InGaZnO₄ in the amorphous state, O atom (bonded to 1 In and 2 Ga; to 2 In and 2 Ga without the defect; 3.73 Å from the defect) at an O vacancy (charge +2; the missing O was bonded to 3 In and 1 Zn; nearest metals Zn at 1.7 Å, In at 2.2 Å, In at 2.3 Å, Ga at 3.1 Å and Ga at 3.3 Å) by HSE06 on r²SCAN geometries (remark: such values missed their lab check; a learned potential made the glass; includes a lasting rearrangement of the glass) → quadrupole coupling C_Q of ¹⁷O -2.80 MHz